Calculated properties

crystal  symmetry  system  functional  m_e* [mₑ]
zinc-blende AlP  #216  P = 0.5 GPa  GGA-PBE  0.32